First-principles data

[r2SCAN] tetragonal Ag2GaAlTe4 (I-4): bulk modulus = 47 GPa
[r2SCAN] tetragonal TiVN2 (P4/mmm): bulk modulus = 283 GPa
[HSE06+D3] BiTeBr (P3m1): calculated least direct gap = 1.59 eV, calculated band gap with spin-orbit coupling = 0.49 eV, density = 7.00 g/cm³, energy above competing phases = -21 meV/atom [lab value: smallest direct gap = 0.59 eV (absorption edge), optical gap = 0.55 eV (E parallel to c), density = 6.65 g/cm³ (experimental density)]
[r2SCAN+rVV10] monoclinic Li2SrI4 (C2/m): density = 3.80 g/cm³, energy above competing phases = 26 meV/atom, cohesive energy = 3.16 eV/atom
[an optimally tuned hybrid (PBE-based, with a spin-orbit correction)] rhombohedral Sr6P3N (R-3): calculated excess of the least direct gap over the band gap, by the optimally tuned hybrid = 0.21 eV
[r2SCAN+rVV10] orthorhombic Cs2SnTe4 (Pnma): formation energy = -0.78 eV per atom
[LDA] HfTa3C2 (P-3m1): shear modulus = 95 GPa, Young's modulus = 253 GPa
[r2SCAN] rhombohedral Mg2OsCu3(01-15) (R-3m): surface energy = 1.61 J/m²
[r2SCAN] orthorhombic HfWRe (Imma): density = 17.21 g/cm³, energy above competing phases = 9 meV/atom, cohesive energy = 7.61 eV/atom, states at Fermi level = 0.54 per eV per atom
[HSE06+D3] rhombohedral TaSe7F48 (R-3): formation energy = -1.80 eV per atom
[r2SCAN+rVV10] tetragonal Ca4Au3Bi (I4/mmm): volume = 24.8 Å³ per atom
[r2SCAN+rVV10] CuAl2-type AgIn2: formation energy = -0.05 eV per atom